Calculated properties

Formula & Space group & Method & Result \\
\hline
EuSi & Cmcm & r²SCAN & magnetisation 1.67 T; spin polarisation at Fermi level 77 % \\
cubic ScMgZn$_{2}$ intermetallic & Fm$\bar{3}$m, No. 225 & r²SCAN & colour CIELAB (L*) 72; colour CIELAB (a*) 7; colour CIELAB (b*) -1; colour CIELAB (C*) 7 \\
Y2RuGa4Ge2 & I4/mmm & r²SCAN & bulk modulus 90 GPa \\
Y5P4Se & Immm & r²SCAN & unscreened plasma energy of free electrons 3.40 eV; least unscreened plasma energy over polarisations 2.94 eV; lowest plasmon 1.15 eV; width of clear window above plasmon 0.49 eV; sunlight absorbed by an opaque piece 64 %; daylight through a 10 nm film 48 % \\